The initial uptake of (ethylcyclopentadienyl)(pyrrolyl)ruthenium with no inhibitor on clean (0001) surface of ruthenium versus AlN(0001) with 3/4 ML of NH2 and 1/4 ML of NH3 bound atop the surface Al atoms (precursor at 10 Pa) was studied in transition-state theory on optB88-vdW//r²SCAN+rVV10 (no better than guessing on published processes) (remark: r2SCAN+rVV10 missed its lab check on sticking probabilities; first steps on ideal surfaces, not a film's selectivity; this approach missed its lab check on selectivity; uptake on AlN may be too high; uptake on Ru(0001) may be too high), where its log10 of the uptake rate on Ru(0001) over that on AlN (150 °C) equals 18.4, its log10 of the uptake rate on Ru(0001) over that on AlN (250 °C) equals 15.7 and its log10 of the uptake rate on Ru(0001) over that on AlN (350 °C) equals 13.8.